{"compound": "a-HfO₂ with F coverage of 6.7 nm⁻²", "system": "Hf atom (bonded to 3 N and 5 C, and to F of the surface) of intact adsorbed HfCp(NMe2)3, surface coverage 0.84 nm⁻²", "method": "r2SCAN ΔSCF on r2SCAN+rVV10 geometries", "remark": "its lab check passed, but had no case like this; one small patch, and a learned potential made the glass; the surface is metastable, as it has a lower form; less sure for a transition metal in a compound", "hafnium 4f7/2 core-electron binding energy shift (ΔCEBE) from the same level in the substrate [eV]": 0.19, "initial-state contribution to the Hf 4f7/2 core-level shift relative to the substrate peak [eV]": 0.43, "core-hole screening contribution to the Hf 4f7/2 BE shift relative to the substrate signal [eV]": -0.24}